HSE06 on r²SCAN geometries gives an O atom (bonded to 1 In and 2 Ga; 3.36 Å from the defect) (the lower in coupling of 2 such) at an O vacancy (charge 0; the missing O was bonded to 1 In and 2 Ga; nearest metals Ga at 1.6 Å, Ga at 1.7 Å, In at 2.2 Å, In at 3.3 Å and Ga at 3.5 Å) in indium gallium oxide (amorphous, 1 In per 2 Ga) (remark: such values missed their lab check; a learned potential made the glass) an electric quadrupole coupling constant C_Q of the O-17 nucleus of -5.56 MHz.
scalar-relativistic Hartree-Fock gives an isolated pair of neutral O and Mn atoms (lowest electronic state found, relative to the separate atoms) (remark: not checked against measurements) an interatomic potential energy U(r) at r = 0.125 Å of 9833.6 eV, an interatomic potential energy U(r) at r = 0.15 Å of 7148.5 eV, an interatomic potential energy U(r) at r = 0.2 Å of 4082.5 eV, an interatomic potential energy U(r) at r = 0.25 Å of 2523.4 eV, an interatomic potential energy U(r) at r = 0.3 Å of 1669.2 eV and an interatomic potential energy U(r) at r = 0.35 Å of 1165.0 eV.
harmonic transition-state theory on RPBE//rev-vdW-DF2 predicts that the reaction Co(iPr-amd)2* → Co(iPr-amd)* + iPr-amd* on Co(0001) (iPr-amd: N,N'-diisopropylacetamidinate) (remark: may be bound too weakly, as this method favours another spin; DFT didn't follow the whole path; the reactant is unbound in this method, so this means little) has a log10 of the forward rate constant in s⁻¹ at 200 °C of 1.7, a log10 of the forward rate constant in s⁻¹ at 300 °C of 3.6 and a log10 of the forward rate constant in s⁻¹ at 400 °C of 4.9.
r²SCAN+rVV10 gives AlN (wurtzite), Y content 33.3% of cation sites ((0001) film at 0% biaxial strain, one quasi-random Al32Y16N48 cell, single domain) (remark: not checked against measurements) a stress-form piezoelectric constant (e33) of 2.10 C m⁻², a stress-form piezoelectric constant (e31) of -0.82 C m⁻², a stress-form piezoelectric constant (e15) of -0.43 C m⁻² and an e31,f piezoelectric coefficient of a substrate-clamped film of -1.95 C m⁻².